GaNi2Zn (P4/mmm) was studied in r²SCAN, where its D(E) averaged from about 0.2 eV below to about 0.2 eV above EF equals 0.516 states/eV per atom and its avg. Fermi velocity vF equals 4.915 10⁵ m/s.

Within r2SCAN+SOC, Ba2N2F (C2/c) ((001) plane strained biaxially by +2%) is found to have a D(E) averaged from about 0.2 eV below to about 0.2 eV above EF of 0.364 states/eV per atom.

Within PBEsol, Co2CaGe2 (I4/mmm) is found to have a lowest zone-center optical phonon frequency (negative if imaginary) of 147.6 cm⁻¹.

calcia (+5.4% shear, axes [110] and [001]) was studied in PET-OMat-S+D3(BJ) (machine-learned potential), where its elastic strain energy equals 9.005 meV atom⁻¹ and its τ_shear equals 3.932 GPa.

Within HSEsol, AlZn2CaSi (Imm2) is found to have a calculated band gap of 0.00 eV.

Within optB86b-vdW, Ba2Al3Ge (P-6m2) (remark: doubtful: it includes the strain energy of another functional's geometry) is found to have an enthalpy of formation of -0.39 eV/atom.

InAg2BSe4 (I-4) was studied in HSE06, where its calculated lowest direct bandgap equals 1.686 eV.

IrNiCu (P3m1) was studied in r²SCAN, where its average volume per atom equals 12.4 Å³/atom.

Ag2MgSiSe4 (I-42m) was studied in PBEsol (remark: doubtful), where its static k value equals 10.1.

Within HSE06, Sc2HfAu2 (P-3m1) is found to have an average volume per atom of 22.1 Å³/atom.

Cs2SiS3 (C2/m) (uniaxial strain ∥ [010]: -2.25%, transverse dimensions constant) was studied in r²SCAN, where its calculated band gap equals 3.39 eV.

Sn3Sr2O8 (C2/m) was studied in HSE06, where its CBM effective mass equals 0.36 m_0.

Sc2TiGaO (P4/mmm) was studied in HSE06, where its speed of sound (shear waves, polycrystal) equals 3.721 km/s and its elastic-constant Debye temperature TD equals 491.8 K.

Within r²SCAN, Ga2NP (P3m1) (+2.4% biaxial strain in the (10-10) plane) is found to have a direction-averaged ωp of 1.705 eV, a direction-averaged ρλ of 93.02 10⁻¹⁶ Ω m², an elastic strain energy of 13.35 meV atom⁻¹ and a mean biaxial stress (tension positive) of 5.553 GPa.

PdOsSb (F-43m) was studied in r²SCAN, where its D(E) averaged from about 0.2 eV below to about 0.2 eV above EF equals 0.501 states/eV per atom and its avg. Fermi velocity vF equals 6.684 10⁵ m/s.

Within LAK, Mg2BN2Br (C2/c) (at a pressure of 8 GPa) is found to have an average volume per atom of 14.1 Å³/atom.